Computed values

crystal  case  functional  remark  isotropic ¹¹⁹Sn hyperfine coupling a [MHz]  axial ¹¹⁹Sn hyperfine coupling b (A∥ = a + 2b) [MHz]
cassiterite (tin dioxide)  Sn vacancy, charge -2, spin 1, about Ci symmetry, nucleus: Sn with 6 O at 1.97 to 2.11 Å, 3.41 Å from the atom with the most spin, mean of 2 alike  HSE  this charge is never the stable one; the isotropic part lacks core polarization  7.98  -0.58